Simulation summary

formula, case, theory, remark, "EB(Zn 2p3/2) (adsorbate-free surface E_vac = 0, calibrated to one experimental line) [eV]"
"hydroxylated wurtzite ZnO(0001), with 5.6 bridging OH per nm²", "surface Zn atom (bonded to 3 O, and to Cl of the adsorbate; 1.3 Å below the adsorbate-free surface's top heavy atom) beside reacted SiHCl3 (split into Cl2HSi (on O) and Cl (on Zn)), coverage 0.92 per nm²", PBEsol ΔSCF on r²SCAN+rVV10 geometries, "its lab check passed, but had no case like this; the slab has an unscreened polarization field; the slab's own field lowers the top's lines by roughly 0.2 eV against the substrate's; its calibration, in a metal, may not carry over; other products may be lower", 1024.11